Computed values

PET-OMat-S (machine-learned potential) predicts that Fe7Co5PtNi (P4mm) has a lowest optical phonon frequency at Γ (imaginary shown as negative) of 49.08 1/cm.
HSE06+D3(BJ) gives C₆H₃F₃ (C2/c, #15) (P = 1.5 GPa) a lowest optical phonon frequency at Γ (imaginary shown as negative) of 39.76 1/cm.
SevenNet-0 (machine-learned potential) predicts that Hf4Sb2AsP (P-3m1) has a lowest optical phonon frequency at Γ (imaginary shown as negative) of 44.55 1/cm.
SevenNet-l3i5 (machine-learned potential) gives Sb3Ga2N5 (I-4m2) a lowest optical phonon frequency at Γ (imaginary shown as negative) of -27.04 1/cm.
PET-MAD-S 1.6 (machine-learned potential) predicts that ordered AgInS₁.₅Te₀.₂₅Se₀.₂₅ (P1, #1) has a lowest optical phonon frequency at Γ (imaginary shown as negative) of 15.23 1/cm.
SevenNet-0+D3(BJ) (machine-learned potential) predicts that C₆H₆N₂OS₂ (P2₁, #4) (P = 2 GPa) (remark: doubtful: it relaxed to a cell whose proportions differ from the given one's by over 8%) has a lowest optical phonon frequency at Γ (imaginary shown as negative) of 62.06 1/cm.
DFT-PBEsol gives TaPd₅Zn₄ (P4/mmm, #123) a lowest optical phonon frequency at Γ (imaginary shown as negative) of 50.71 1/cm.
DFT-PBEsol predicts that Ni₂In₃Bi (Fmm2, #42) has a lowest optical phonon frequency at Γ (imaginary shown as negative) of 84.00 1/cm.
SevenNet-l3i5 (machine-learned potential) gives L12 AgCu₃ a lowest optical phonon frequency at Γ (imaginary shown as negative) of 123.5 1/cm.
SevenNet-0+D3(BJ) (machine-learned potential) gives Kr (P6₃/mmc, #194) (ε_[1-100] = +1%, uniaxial) a lowest optical phonon frequency at Γ (imaginary shown as negative) of 28.66 1/cm.
DFT-r2SCAN predicts that SrTiNiAs₂ (I-4m2, #119) has a lowest optical phonon frequency at Γ (imaginary shown as negative) of 85.80 1/cm.
DFT-PBEsol predicts that ordered Sc₂In₀.₅Ga₀.₅C (R-3m, #166) has a lowest optical phonon frequency at Γ (imaginary shown as negative) of 58.51 1/cm.
DFT-PBEsol gives Ga2Al2NP3 (Cm) a lowest optical phonon frequency at Γ (imaginary shown as negative) of 86.35 1/cm.
PET-OMAD-S (machine-learned potential) predicts that K₂TlScCl₆ (P4/mmm, #123) has a lowest optical phonon frequency at Γ (imaginary shown as negative) of -144.9 1/cm.
PET-OMAD-S (machine-learned potential) predicts that LaAgZn₂Si (Imm2, #44) has a lowest optical phonon frequency at Γ (imaginary shown as negative) of 76.52 1/cm.
DFT-HSE06 gives Hf₃Rh (Cmcm, #63) a lowest optical phonon frequency at Γ (imaginary shown as negative) of 32.06 1/cm.